Calculated properties

Calculations on ordered Cs0.75Rb0.25Br (space group #65) (+3% uniaxial strain along [001], other dimensions held) with DD-RSH-CAM yield a calculated bandgap energy of 7.55 eV.

With TASK, we obtain for CdAlBiSe (space group #160) an effective mass of electrons of 0.09 m₀.

Calculations on HfSe3 (hafnium triselenide) (space group #11) (-0.5% biaxial strain in the (001) plane) with HSE06+D3(BJ) yield a calculated direct gap Eg,dir of 0.947 eV, a strain energy of 0.656 meV per atom and a mean in-plane stress σ∥ (positive = tensile) of -0.777 GPa.

Calculations on WMoVCrC2 (space group P4mm) with DFT (r2SCAN) (remark: without LO-TO splitting) yield a highest-frequency Γ mode without LO–TO splitting of 642 1/cm.